formula & space group & system & theory & remark & result \\
\hline
monoclinic titanium dibromide & C2/m, no. 12 & neutral Br monovacancy ($\mathrm{V_{Br}}$) (site 2 of 2), 36 atoms per supercell & DFT-LDA & - & net μ$_{spin}$ per cell 0.997 Bohr magnetons; maximum local spin moment 0.692 Bohr magnetons \\
CaNi4O8 & R-3m & Te substituting for Ni (site 1 of 2), 1 in 8 & GGA-PBEsol & - & density of electronic states g(E) within roughly 0.4 eV on either side of the Fermi level 0.422 states/eV per atom; electron spin polarization in an energy window around E$_F$ 36.02 %; net μ$_{spin}$ per cell 5.764 Bohr magnetons; maximum local spin moment 1.514 Bohr magnetons \\
MgY2S3 & P-3m1 & - & r²SCAN & - & a 3.824 Å; cell length c 9.538 Å \\
(101) tetragonal CaLaCo$_4$P$_4$ surface & P4/mmm, no. 123 & t$_{film}$ = 3.5 Å & HSE & doubtful: it includes the strain energy of another functional's geometry & γ$_{surf}$ 1.09 J m⁻² \\
(100) tetragonal BaPt$_4$Si$_4$ surface & I4/m, no. 87 & t$_{film}$ = 12.7 Å & r2SCAN+SOC & - & WF 4.23 eV \\
(010) monoclinic CaAg$_2$ZnF$_8$ surface & C2/m, no. 12 & t$_{film}$ = 3.4 Å & r²SCAN & - & γ$_{surf}$ 0.38 J m⁻² \\
BeP2 & P41212 & (001) surface, 17.0 Å film & r²SCAN & - & calculated direct band gap 1.742 eV \\
hexagonal Ti$_2$Si$_3$ & P6$_3$/mmc, no. 194 & W-for-Ti substitution ($\mathrm{W_{Ti}}$), 1/16 substitution & AM05 & doubtful: it includes the strain energy of another functional's geometry & ΔE$_{sub}$ 1.13 eV \\
monoclinic UTi$_2$O$_6$ & C2/m, no. 12 & - & GGA-PBEsol & - & magnetic moment 0.22 μ_B/atom \\
orthorhombic Ba$_2$Bi$_2$O$_7$ & Imma, no. 74 & Sb-for-Bi substitution ($\mathrm{Sb_{Bi}}$) (site 1 of 2), 1/8 substitution & HSE & - & calculated maximum bandgap in the neighbourhood of the Fermi energy 1.528 eV; calculated HOMO-LUMO gap 1.528 eV \\
monoclinic B$_5$P$_2$AsSb$_2$ & C2, no. 5 & - & SG4 & - & formation energy from the elements 0.03 eV per atom \\
PtAu8 & I4/mmm & (001) surface, 4.1 Å film & GGA-PBEsol & - & density of electronic states g(E) within roughly 0.2 eV on either side of the Fermi level 0.326 states/eV per atom \\
beta-Mn-type Mo$_3$Al$_2$C & - & - & OFR2 & doubtful: it includes the strain energy of another functional's geometry & formation energy from the elements -0.22 eV per atom \\
(10$\bar{1}$0) hexagonal ScZnIn surface & P$\bar{6}$2m, no. 189 & t$_{film}$ = 19.7 Å & MS1 & doubtful: it includes the strain energy of another functional's geometry & γ$_{surf}$ 1.19 J m⁻² \\
tetragonal calcium tellurate & I4$_1$/a, no. 88 & - & r²SCAN & - & a 5.269 Å; cell length c 11.41 Å \\
(11$\bar{2}$0) rhombohedral LaNiCu$_2$ surface & R3m, no. 160 & t$_{film}$ = 4.1 Å & DFT-LDA & doubtful: it includes the strain energy of another functional's geometry & γ$_{surf}$ 1.57 J m⁻² \\
(0001) rhombohedral Fe$_4$Co$_3$ surface & R$\bar{3}$m, no. 166 & t$_{film}$ = 11.3 Å & HSEsol & doubtful: it includes the strain energy of another functional's geometry & γ$_{surf}$ 2.65 J m⁻² \\
(11$\bar{2}$0) trigonal ordered Ba$_{0.5}$Ca$_{0.5}$AgZn surface & P$\bar{3}$m1, no. 164 & t$_{film}$ = 9.3 Å & HSEsol+SOC & - & WF 3.00 eV \\
(001) monoclinic Zr$_2$TiN$_2$ surface & C2/m, no. 12 & t$_{film}$ = 11.3 Å & r²SCAN & - & density of electronic states g(E) within roughly 0.2 eV on either side of the Fermi level 0.538 states/eV per atom \\
CoPt4Ni & P4/mmm & (110) surface, 3.8 Å film & r²SCAN & - & density of electronic states g(E) within roughly 0.2 eV on either side of the Fermi level 1.079 states/eV per atom; electron spin polarization in an energy window around E$_F$ -43.24 %; maximum local spin moment 2.349 Bohr magnetons \\
(010) monoclinic NaAuSe$_2$ surface & P2$_1$/c, no. 14 & t$_{film}$ = 12.5 Å & GGA-PBEsol & - & VBM depth below vacuum 4.59 eV \\
hexagonal Co$_3$Si & P6$_3$/mmc, no. 194 & Cd-for-Co substitution ($\mathrm{Cd_{Co}}$), 1/18 substitution & r²SCAN & - & ΔE$_{sub}$ 2.39 eV \\
(101) tetragonal Sr$_3$Co$_2$O$_4$Cl$_2$ surface & I4/mmm, no. 139 & t$_{film}$ = 11.4 Å & r2SCAN+rVV10 & - & calculated electronic band gap 0.00 eV \\
2H β-CuCNS & - & Sc-for-Cu substitution ($\mathrm{Sc_{Cu}}$), 1/8 substitution & r2SCAN+D3(BJ) & - & net μ$_{spin}$ per cell 2 Bohr magnetons; maximum local spin moment 0.609 Bohr magnetons \\